First-principles data

tetragonal Nb4Al3 (I4/mmm, no. 139) / PET-OMat-S (machine-learned potential) / formation energy per atom -0.16 eV atom⁻¹
rhombohedral Hg7Se5Te2 (R3m, no. 160) / PET-OMAD-S (machine-learned potential) / formation energy per atom -0.17 eV atom⁻¹
tetragonal Pd5PbAs (P4/mmm, no. 123) / PET-MAD-S 1.6 (machine-learned potential) / formation energy per atom -0.39 eV atom⁻¹
monoclinic NaBiTi2O6 (C2/c, no. 15) / hybrid DFT (HSE06) / formation energy per atom -2.49 eV atom⁻¹
monoclinic ordered HgGeSe0.5S0.5 (P2_1/m, no. 11) / DFT (LDA) (remark: doubtful: it includes the strain energy of another functional's geometry) / formation energy per atom -0.13 eV atom⁻¹
tetragonal Sr2AgAuBi2 (P-4m2, no. 115) / PET-OMat-S (machine-learned potential) / formation energy per atom -0.61 eV atom⁻¹
Ni2InCuSn4 (P-3m1) / AM05 (remark: doubtful: it includes the strain energy of another functional's geometry) / formation energy per atom -0.16 eV atom⁻¹
cubic Fe11Si5 (Pm-3m, no. 221) / DFT (PBEsol) / formation energy per atom -0.44 eV atom⁻¹
Cd4SSe2Te (P-4m2) / PET-OMAD-S+D3(BJ) (machine-learned potential) / formation energy per atom -0.46 eV atom⁻¹
Pd4CuGa (C2/m) / DFT (r2SCAN) / formation energy per atom -0.39 eV atom⁻¹
orthorhombic W5CoRu5Pt (Imm2, no. 44) / hybrid DFT (HSE06) / formation energy per atom 0.08 eV atom⁻¹
rhombohedral Al5NAs2Sb2 (R3m, no. 160) / DFT (r2SCAN) / formation energy per atom -0.29 eV atom⁻¹
VNiSi (Pnma) / DFT (PBEsol) / formation energy per atom -0.65 eV atom⁻¹
trigonal Rh2Al3 (P-3m1, no. 164) / DFT (r2SCAN) / formation energy per atom -0.89 eV atom⁻¹
monoclinic ordered Mg0.25Hg0.25Zn0.25Cd0.25S (Cm, no. 8) / BEEF-vdW / formation energy per atom -0.78 eV atom⁻¹
SiC (P3m1) / PET-OMat-S (machine-learned potential) / formation energy per atom 0.49 eV atom⁻¹; vs experimental value: SiC (3C, F-43m): formation enthalpy -62.7 kJ/mol (298 K)